Simulation summary

double perovskite La2MgTiO6, self-trapped hole
functional: r2SCAN
energy gain of the trapped state over the delocalized state: 0.38 eV
trap level above the valence band edge: 1.45 eV
strain energy of the distorted lattice: 1.07 eV